Simulation summary

Q: What does DFT (r2SCAN) give for Fe2B3 in Cmcm (temperature: 300)?
A: The four-phonon contribution to the total scattering rate of heat-carrying phonons at room temperature (BTE, r2SCAN) is 10.0 % and the phonon mean free path at which the normalized cumulative κL reaches 0.5 (BTE with r2SCAN, T = 300 K) is 43.3 nm.